Calculated properties

crystal	symmetry	case	functional	result	measured
ferroferric oxide (Fe3O4)	C2/m	-	r²SCAN+U	density 5.02 g/cm³; energy above competing phases 36 meV/atom	Fe3O4 (magnetite, inverse spinel, Fd-3m): density = 5.18 g/cm³
La2CuMnPO2Te	P4/nmm	-	DFT-HSE06	computed band gap 1.34 eV	-
MnFe2IrO6	Ibca	-	DFT-HSE06	volume 10.5 Å³/atom	-
Cu3Ti2TaO8	P2/m	(110) slab	DFT-r2SCAN	ionization potential 5.50 eV	-
Ni3InP5	P2/m	no spin	r²SCAN+rVV10	density 5.63 g/cm³; cohesive energy 4.22 eV/atom; states at Fermi level 0.324 per eV per atom	-
CsRb5Te3	Pnma	-	DFT-PBEsol	formation energy -0.96 eV/atom	-
ordered In0.5GaAl0.5O3	P63/mcm	-	DFT-r2SCAN	volume 11.3 Å³/atom	-
CrHf2N2	I4/mmm	-	DFT-r2SCAN	magnetic moment 0.46 μB/atom	-
cobalt monoboride (CoB)	R-3m	(01-18) slab, ISPIN = 1	DFT-r2SCAN	surface energy 2.41 J/m2	-
LaOsO4	P21/c	-	DFT-r2SCAN	magnetic moment 0.00 μB/atom	-
FeTi3N2	P63/mmc	-	DFT-PBEsol	bulk modulus 222 GPa	-
Al3C2	R-3m	-	DFT-r2SCAN	volume 12.0 Å³/atom	-
W4CrFePtCu	P4/nmm	-	DFT-r2SCAN	formation energy -0.02 eV/atom	-
MnCoGa2	I4/mmm	-	DFT-r2SCAN	formation energy -0.16 eV/atom	-
InAlSn3N4	P3m1	-	r²SCAN+rVV10	formation energy -0.34 eV/atom	-
Cu2Hg2SiSe5	C2	-	r²SCAN+rVV10	volume 23.4 Å³/atom	-